| compound | space group | system | method | remark | result |
|---|---|---|---|---|---|
| HfNi₂Si₂ | I4/mmm | +2.4% (001) biaxial strain | rSCAN | - | near-Fermi-level density of states (DOS, window half-width ≈ 0.2 eV) 0.462 states/eV per atom |
| Co₃Au₃Sn₂ | P6̄m2 | - | PBE | doubtful: it includes the strain energy of another functional's geometry | formation enthalpy 0.24 eV per atom |
| LuCo4P4 | P42/nmc | - | PBE | - | largest local magnetic moment (spin contribution) 0.000 μB |
| Mn₂NiO₃ | P3̄m1 | uniaxially strained by -1.6% along [0001] | rigid-ion Morse (force field) | - | strain energy per atom 1.799 meV/atom; tension-positive uniaxial stress -3.455 GPa |
| cubic BaFeO3 | Pm-3m | spins alternating (110) planes | BLYP | - | near-Fermi-level density of states (DOS, window half-width ≈ 0.4 eV) 0.284 states/eV per atom; largest local magnetic moment (spin contribution) 3.093 μB; ΔE relative to the FM-initialized calculation 97.93 meV per Fe atom |
| InGaPAs | P3m1 | uniaxially strained by +2.25% along [0001] | PBEsol | - | lowest Γ-point phonon frequency excluding acoustic modes (imaginary reported as negative) 54.49 cm^-1 |
| AgInAsCl | I212121 | +2% biaxial strain in the (001) plane | optB88-vdW | - | volume 28.8 A^3/atom |
| BaSrHf₂O₆ | P4/mmm | - | PBEsol | - | theoretical energy band gap 3.55 eV |
| Li2AuNbO4 | P-6m2 | - | MACE-MPA-0 (machine-learned potential) | without LO-TO splitting | ω_max(Γ) 756 cm^-1 |
| LaFe₄Sb₁₂ | Im3̄ | - | PBE | doubtful: the smearing may have much effect on the result | largest local magnetic moment (spin contribution) 0.146 μB |
| ZnSnN2 | P3m1 | - | PBEsol | - | volume 13.4 A^3/atom |
| TaNbCo₄ | P3̄m1 | -2% (0001) biaxial strain | PBE | - | volume 12.4 A^3/atom |
| WTaCAl | R3m | - | PW91 | - | near-Fermi-level density of states (DOS, window half-width ≈ 0.2 eV) 0.753 states/eV per atom; mean Fermi speed 3.744 10⁵ m/s |
| IrCu | Cmmm | - | PET-OMat-S (machine-learned potential) | without LO-TO splitting | ω_max(Γ) 231 cm^-1 |
| Eu₂Pt₆NiIn₁₆ | Cmmm | - | PBE+U | - | largest local magnetic moment (spin contribution) 6.730 μB |
| HfMg | P6̄m2 | - | WC | - | volume 21.3 A^3/atom |